DFT results

Calculations on a neutral missing Zn atom (next to 8 Au and 4 Zn) in Au2 Nb1 Zn3 [P4/mmm, tetragonal] (cell size N$_{atoms}$ = 24) with hybrid DFT (HSE06) yield an electronic density of states near the Fermi level (within about 0.4 eV) of 0.360 states/eV per atom. Calculations on a Pb substitutional on Si (site 8 of 10) in Ge1 Si10 Sn1 [Pmm2, orthorhombic] (sublattice concentration 1/20) with hybrid DFT (HSE06) (remark: doubtful: it includes the strain energy of another functional's geometry) yield a substitutional energy of 1.20 eV. Calculations on ordered Sn$_{0.0625}$Si$_{0.9375}$ [Pmm2, orthorhombic] with DFT (r2SCAN) yield a unit-cell parameter a of 3.897 Å, a cell parameter along the b axis of 7.803 Å and a unit-cell parameter c of 11.02 Å. With DFT (r2SCAN), we obtain for a neutral missing S atom (3-fold site) in La4 Mn1 O1 S6 [P6$_{3}$mc, hexagonal] (cell size N$_{atoms}$ = 24) (remark: not the ground state) a net spin magnetic moment per cell of 10 μ_B and a largest on-site spin moment of 4.360 μ_B. With DFT (LDA), we obtain for a S substitutional on Sb in GaSb-I (sublattice concentration 1/16) (remark: doubtful: it includes the strain energy of another functional's geometry) a substitutional energy of -0.10 eV. With mBEEF, we obtain for Br1 Co1 Se1 [C2/m, monoclinic] (remark: doubtful) an effective mass of electrons of 0.67 m0. Calculations on a (11$\bar{2}$0) slab of Cs2 F6 Pt1 [P$\bar{3}$m1, trigonal] (d$_{slab}$ = 9.3 Å) with HSE03 yield a calculated electronic band gap of 4.12 eV. With DFT (r2SCAN), we obtain for a (101) slab of Fe1 Mo4 Nb5 [P4/mmm, tetragonal] (d$_{slab}$ = 9.3 Å) (remark: doubtful: it includes the strain energy of another functional's geometry) a surface formation energy of 3.16 J m⁻². With DFT-PBEsol, we obtain for a (010) slab of La6 Ru2 Zn1 [C2/m, monoclinic] (d$_{slab}$ = 5.2 Å) an electronic density of states near the Fermi level (within about 0.2 eV) of 1.067 states/eV per atom. With DFT-PBEsol, we obtain for Pd substituting for Cu in Cu2B2S3Se [C2] (1 in 8) (remark: doubtful) a substitutional energy of 0.84 eV. With HISS, we obtain for Ni1 O6 Y2 Zn1 [R$\bar{3}$, rhombohedral] an effective mass of electrons of 1.47 m0. With hybrid DFT (HSE06), we obtain for a neutral native Sc interstitial in Cu6 Ga5 Sc3 [C2/m, monoclinic] (28-atom supercell, elemental reference states) (remark: doubtful: it includes the strain energy of another functional's geometry) an E$_{f}$ of 1.41 eV.